DFT results

| Formula | Symmetry | System | Method | Remark | Result |
|---|---|---|---|---|---|
| monoclinic Cd2Zn3Te5 | Cm, #8 | neutral H interstitial (H(i)), 30-atom cell | N12-SX | doubtful: differences from other cells or methods may come from unequal k-meshes, smearings or other settings | largest single-site spin moment (m_max) 0.237 μB |
| orthorhombic Y2Pt5Cu5 | Pmmm, #47 | - | PBEsol | - | density of electronic states g(E) within roughly 0.4 eV on either side of the Fermi level 0.400 states/eV per atom |
| orthorhombic TiCoAl | Cmcm, #63 | neutral Ti vacancy (VTi), 36-atom cell, from the pure elements | BEEF-vdW | doubtful: it includes the strain energy of another functional's geometry | formation energy 2.72 eV |
| tetragonal potassium tetrafluorozincate (K2ZnF4) | I4/mmm, #139 | (001) facet, 13.0 Å film | r²SCAN+D3(BJ) | - | surface formation energy 0.33 J m-2 |
| monoclinic HfSnS3Te | Cm, #8 | neutral Hf vacancy (VHf) (4-fold site), 24-atom cell | vdW-DF-C09 | - | density of electronic states g(E) within roughly 0.4 eV on either side of the Fermi level 0.085 states/eV per atom |
| Ag4Cu | C2/m | (001) surface, 11.4 Å film | PET-OMat-S (machine-learned potential) | - | surface formation energy 0.83 J m-2 |
| orthorhombic Sr3Pd4Sb4 | Immm, #71 | neutral Sr vacancy (VSr) (12-fold site), 33-atom cell | r2SCAN | - | average displacement of first-nearest-neighbor atoms away from the defect site -0.002 Å; greatest distance moved by any host atom 0.048 Å |
| CoNiGe | Pmc21 | (100) surface, 9.4 Å film | HSE06 | doubtful | electron work function 4.65 eV |
| tetragonal La2Ni3GaGe4 | P-4m2, #115 | neutral antisite Ga on the La sublattice (GaLa), 30-atom cell | r2SCAN | - | average displacement of first-nearest-neighbor atoms away from the defect site -0.066 Å; greatest distance moved by any host atom 1.780 Å |
| monoclinic YCrO4F | C2/m, #12 | Br dopant on an O site (BrO) (site 1 of 3), 1 in 16 | r²SCAN+rVV10 | doubtful | computed widest DOS gap near the Fermi level EF 1.460 eV |
| rhombohedral Co4NiCu | R3, #146 | neutral C interstitial (C(i)), 24-atom cell, from the pure elements | PBEsol | doubtful | formation energy 1.05 eV |
| monoclinic In3SnBi | C2/m, #12 | (110) facet, 8.3 Å film | HSE12s+SOC | - | electron work function 3.95 eV |